- hydrogen-covered silicon (001)-2×1 surface with its in-plane lattice parameter changed by −3.0%, reaction SiCl2(g) + H* → SiHCl2* (insertion in a surface bond) at a surface Si atom, surface cell area 2.22 nm²: RPBE//r2SCAN+rVV10 (remark: not checked against measurements) energy of adsorption before reaction, with negative values for bound states 0.39 eV, ΔE<sub>rxn</sub> from the separated reactants to the product -1.05 eV
- non-crystalline SiO<sub>2</sub> with 4.1 surface OH per nm², reaction O-H* + HfCl4 → O-HfCl3* + HCl (first ligand exchange), surface cell area 1.45 nm²: ωB97M-V//r2SCAN+rVV10 (remark: not checked against measurements; one patch of a glass that a learned potential made; the reference surface relaxed to a lower form) energy of adsorption before reaction, with negative values for bound states -1.32 eV, reaction energy with both reactants and products at infinite separation -0.64 eV, energy change from separated reactants to products still adsorbed on the surface -1.03 eV, desorption energy E<sub>des</sub> (gaseous product) 0.39 eV